At the DFT-r2SCAN level, VAl<sub>2</sub>B<sub>2</sub>O<sub>7</sub> (R32) shows a lattice constant a of 4.667 Å and a lattice constant c of 22.87 Å.
According to DFT-r2SCAN, In<sub>Ga</sub> (next to 6 Ga, 1 Rh, 4 Ru and 3 Sc) in ScRu<sub>2</sub>RhGa<sub>4</sub> (R-3m) (1 in 16) has a lattice constant a of 4.261 Å, a lattice constant c of 22.79 Å, a mean distance from the doped site to its 14 nearest neighbours of 2.972 Å and a change in volume per atom of 3.027 %.
At the DFT-r2SCAN level, Sb<sub>Ge</sub> (site 1 of 3) in SiGe (P3m1) (1 in 12) shows a lattice constant a of 3.958 Å, a lattice constant c of 9.622 Å, a mean distance from the doped site to its 4 nearest neighbours of 2.600 Å and a change in volume per atom of 1.984 %.
According to r2SCAN+D3(BJ), Pb<sub>As</sub> (site 1 of 3) in SbAs<sub>3</sub>Te<sub>6</sub> (P2<sub>1</sub>/m) (1 in 12) has a lattice constant a of 12.31 Å, a lattice constant b of 4.096 Å, a lattice constant c of 13.04 Å, a mean distance from the doped site to its 6 nearest neighbours of 3.101 Å and a change in volume per atom of 0.414 %.
At the r2SCAN+D3(BJ) level, CdSnS<sub>2</sub> (P4/mmm) shows a lattice constant a of 3.957 Å and a lattice constant c of 5.580 Å.
According to DFT-r2SCAN, ZrTi<sub>2</sub>V<sub>3</sub>C<sub>6</sub> (C2/m) has a lattice constant a of 15.79 Å, a lattice constant b of 3.041 Å and a lattice constant c of 5.279 Å.
According to DFT-HSE06, Hf2PdNiSi2 (R3m) has a lattice constant a of 4.171 Å, a lattice constant c of 20.45 Å, a density of 9.348 g/cm³, a mean distance to the nearest neighbour of 2.516 Å and a mean distance from Pd to its 8 nearest neighbours of 2.589 Å.
According to DFT-r2SCAN, F<sub>O</sub> in rutile VO<sub>2</sub> (P4<sub>2</sub>/mnm) (1 in 16) has a lattice constant a of 4.556 Å, a lattice constant c of 2.863 Å, a mean distance from the doped site to its 3 nearest neighbours of 2.127 Å and a change in volume per atom of 1.805 %.
At the DFT-HSE06 level, Cl substituting for O (2-fold site) in SrV3O7 (Pmmn) (7.14% Cl) shows a lattice constant a of 5.351 Å, a lattice constant b of 10.47 Å, a lattice constant c of 5.798 Å, a mean distance from the doped site to its nearest neighbour of 2.292 Å and a change in volume per atom of 5.508 %.
According to DFT-r2SCAN, Si<sub>Al</sub> in Ti<sub>4</sub>Al<sub>3</sub> (Cmmm) (1 in 12) has a lattice constant a of 5.131 Å, a lattice constant b of 8.884 Å, a lattice constant c of 4.917 Å, a mean distance from the doped site to its 12 nearest neighbours of 2.757 Å and a change in volume per atom of -0.971 %.
According to DFT-r2SCAN, Cd<sub>Ga</sub> (site 4 of 4) in Ga<sub>8</sub>P<sub>7</sub>As (Fmm2) (1 in 24) has a lattice constant a of 7.773 Å, a lattice constant b of 15.50 Å, a lattice constant c of 11.00 Å, a mean distance from the doped site to its 4 nearest neighbours of 2.507 Å and a change in volume per atom of 0.841 %.
According to DFT-r2SCAN, Te<sub>Se</sub> in Zr<sub>2</sub>Se (P6<sub>3</sub>/mmc) (1 in 8) has a lattice constant a of 3.525 Å, a lattice constant c of 12.42 Å, a mean distance from the doped site to its 6 nearest neighbours of 2.868 Å and a change in volume per atom of 1.554 %.
At the DFT-PBEsol level, CdHgSe<sub>2</sub> (C2/c) shows a lattice constant a of 7.115 Å, a lattice constant b of 4.460 Å, a lattice constant c of 13.24 Å, a density of 7.586 g/cm³, a mean distance to the nearest neighbour of 2.544 Å and a mean distance from Cd to its 4 nearest neighbours of 2.670 Å.
According to DFT-r2SCAN, RbCaVCl<sub>6</sub> (P312) has a lattice constant a of 6.725 Å and a lattice constant c of 7.134 Å.
At the r2SCAN+rVV10 level, Nb<sub>In</sub> in Bi2Te3-type In<sub>2</sub>Te<sub>3</sub> (1 in 14) shows a lattice constant a of 4.250 Å, a lattice constant c of 30.02 Å, a mean distance from the doped site to its 6 nearest neighbours of 2.841 Å and a change in volume per atom of 1.552 %.
According to DFT-r2SCAN, Cu<sub>Ru</sub> (next to 6 Co and 6 Ru) in Ru<sub>2</sub>Co<sub>3</sub>Ni<sub>2</sub> (R3m) (25% Cu) has a lattice constant a of 2.544 Å, a lattice constant c of 43.49 Å, a mean distance from the doped site to its 12 nearest neighbours of 2.548 Å and a change in volume per atom of -1.643 %.
According to DFT-PBEsol, K substituting for Ba in BaFeNiP2 (Imm2) (1 in 6) has a lattice constant a of 3.748 Å, a lattice constant b of 3.750 Å, a lattice constant c of 12.39 Å, a mean distance from the doped site to its 22 nearest neighbours of 3.576 Å and a change in volume per atom of -0.303 %.
At the DFT-r2SCAN level, ScTlGeBr6 (P312) shows a lattice constant a of 7.086 Å and a lattice constant c of 7.158 Å.
At the DFT-PBEsol level, Fe<sub>2</sub>IrCo<sub>2</sub>NiGa<sub>2</sub> (P-4m2) shows a lattice constant a of 3.815 Å and a lattice constant c of 6.518 Å.
According to DFT-r2SCAN, As<sub>Se</sub> (site 3 of 4) in CsTi<sub>5</sub>Se<sub>8</sub> (C2/m) (1 in 16) has a lattice constant a of 19.05 Å, a lattice constant b of 3.657 Å, a lattice constant c of 9.284 Å, a mean distance from the doped site to its 3 nearest neighbours of 2.506 Å and a change in volume per atom of 0.071 %.
At the DFT-r2SCAN level, Ta substituting for Mo (8-fold site) in Nb3WMo4 (P4/mmm) (6.25% Ta) shows a lattice constant a of 3.206 Å, a lattice constant c of 12.85 Å, a mean distance from the doped site to its 8 nearest neighbours of 2.811 Å and a change in volume per atom of 0.503 %.
At the r2SCAN+D3(BJ) level, PdNb<sub>2</sub>S<sub>6</sub> (C2/m) shows a lattice constant a of 11.81 Å, a lattice constant b of 3.274 Å and a lattice constant c of 9.942 Å.
According to DFT-PBEsol, Y<sub>2</sub>GaSnGe (P2<sub>1</sub>/m) has a lattice constant a of 4.161 Å, a lattice constant b of 8.567 Å and a lattice constant c of 6.334 Å.
At the DFT-r2SCAN level, Sb<sub>Se</sub> (next to 1 Mg and 3 Zn) in Mg<sub>2</sub>Zn<sub>2</sub>Se<sub>3</sub>Te (Cm) (1 in 12) shows a lattice constant a of 13.76 Å, a lattice constant b of 4.232 Å, a lattice constant c of 7.355 Å, a mean distance from the doped site to its 4 nearest neighbours of 2.684 Å and a change in volume per atom of 1.588 %.
According to DFT-r2SCAN, RuWO<sub>5</sub> (Pmma) has a lattice constant a of 6.873 Å, a lattice constant b of 3.732 Å and a lattice constant c of 6.211 Å.
At the DFT-r2SCAN level, CaPt2B2C (I4/mmm) shows a lattice constant a of 3.822 Å and a lattice constant c of 10.61 Å.
At the DFT-r2SCAN level, tin at the chromium position (Sn_Cr) in lanthanum chromite (R-3c, rhombohedral) (1 in 8) shows a lattice constant a of 5.584 Å, a lattice constant c of 13.41 Å, a mean distance from the doped site to its 6 nearest neighbours of 2.046 Å and a change in volume per atom of 2.763 %.
According to DFT-r2SCAN, Pd<sub>7</sub>SnP<sub>2</sub> (Fmmm) has a lattice constant a of 5.643 Å, a lattice constant b of 5.646 Å, a lattice constant c of 19.50 Å, a density of 9.897 g/cm³, a mean distance to the nearest neighbour of 2.496 Å and a shortest distance between two atoms of 2.389 Å.
At the DFT-r2SCAN level, Y<sub>Ba</sub> in Ba<sub>2</sub>GeO<sub>4</sub> (I4/mmm) (1 in 10) shows a lattice constant a of 3.960 Å, a lattice constant c of 13.23 Å, a mean distance from the doped site to its 9 nearest neighbours of 2.548 Å and a change in volume per atom of -0.191 %.
At the DFT-r2SCAN level, Hg<sub>Al</sub> in chalcopyrite AgAlTe<sub>2</sub> (1 in 8) shows a lattice constant a of 6.345 Å, a lattice constant c of 12.34 Å, a mean distance from the doped site to its 4 nearest neighbours of 2.814 Å and a change in volume per atom of 0.988 %.
According to DFT-PBEsol, Ag<sub>2</sub>Te<sub>2</sub>Se (C2/m) has a lattice constant a of 7.186 Å, a lattice constant b of 4.085 Å, a lattice constant c of 8.927 Å, a density of 7.244 g/cm³, a mean distance to the nearest neighbour of 2.754 Å and a β of the conventional cell of 105.9 °.
At the DFT-PBEsol level, Al substituting for Fe in GdFe2 (Fd-3m) (1 in 16) shows a lattice constant a of 7.164 Å, a mean distance from the doped site to its 6 nearest neighbours of 2.577 Å and a change in volume per atom of 1.887 %.